DFT results

Crystal & Space group & System & Method & Remark & Result \\
\hline
Ba2 O6 Pb1 Sn1 & Fm-3m, no. 225 & - & r2SCAN & - & average volume per atom 15.0 Å³/atom \\
Ge5 N8 Si1 & Pm, no. 6 & (001) plane strained biaxially by -3.6%, remaining dimensions unchanged & PBEsol & - & E(ε) − E(0) 48.28 meV per atom; avg. in-plane stress (+ = tension) -18.85 GPa \\
O6 Pb1 Sr1 Ti2 & Pmn21, no. 31 & - & PBEsol & doubtful: it includes the strain energy of another functional's geometry & formation energy -2.84 eV/atom \\
Fe9 Pd1 Pt2 & P4/mmm, no. 123 & +3% biaxial strain parallel to (100) & PBE & - & magnetic moment per atom 2.15 μB/atom \\
Co3 Fe4 Mn1 & Cmm2, no. 35 & +1.5% biaxial strain parallel to (001) & MEAM (force field) & - & E(ε) − E(0) 5.099 meV per atom; avg. in-plane stress (+ = tension) 4.579 GPa \\
La2 Ni1 S6 Zn1 & R-3, no. 148 & - & r2SCAN & - & total density of states (TDOS) at EF 0.329 states/eV per atom \\
Sn6SSe3Te2 & P3m1 & - & HSE03 & doubtful: the step to a band edge, which was taken from another method's bands, may not hold here & calculated bandgap energy 0.00 eV \\
NaCdSb & Pnma & - & PBEsol & - & average volume per atom 26.3 Å³/atom \\